First-principles data

Q: What does DFT (LDA) give for Ti3Ni2AgAl15 (Cm) (remark: doubtful: it includes the strain energy of another functional's geometry)?
A: The enthalpy of formation is -0.16 eV/atom.

Task: estimate the hybrid DFT (HSE06) result for ordered ScPt5Si0.5Ge0.5 (I4/mmm) (remark: doubtful: it includes the strain energy of another functional's geometry).
Answer: enthalpy of formation -1.06 eV/atom

Task: estimate the MACE-MPA-0 (machine-learned potential) result for N5 Nb6 O1 (I4/mmm).
Answer: enthalpy of formation -0.91 eV/atom

Task: estimate the SevenNet-l3i5 (machine-learned potential) result for Bi1 Sb3 Te6 (Imm2).
Answer: enthalpy of formation -0.04 eV/atom

Task: estimate the hybrid DFT (HSE06) result for Ba6 Pt1 S5 (C2/m).
Answer: enthalpy of formation -2.05 eV/atom

Task: estimate the DFT (PBEsol) result for NbCo3 (Pmmn).
Answer: enthalpy of formation -0.16 eV/atom
In the lab, NbCo3 (phase not stated) shows a formation enthalpy of -14.1 kcal/mol (298 K).

Task: estimate the r²SCAN+D3(BJ) result for ScSeCl (Pmmn).
Answer: enthalpy of formation -2.21 eV/atom

Task: estimate the BEEF-vdW result for In1 La4 Zn2 (R-3m) (remark: doubtful: it includes the strain energy of another functional's geometry).
Answer: enthalpy of formation -0.26 eV/atom

Task: estimate the MS-B86bl result for YSc2PtGa3Ge2 (Amm2) (remark: doubtful: it includes the strain energy of another functional's geometry).
Answer: enthalpy of formation -0.86 eV/atom

Task: estimate the BEEF-vdW result for Cd1 Hg2 Te3 (Pmm2).
Answer: enthalpy of formation -0.17 eV/atom

Task: estimate the DFT (PBEsol) result for Ga1 Ni1 O6 Si1 Sn1 (R3).
Answer: enthalpy of formation -1.67 eV/atom

Task: estimate the hybrid DFT (HSE06) result for Ba1 Ga4 O7 (P63/m).
Answer: enthalpy of formation -2.18 eV/atom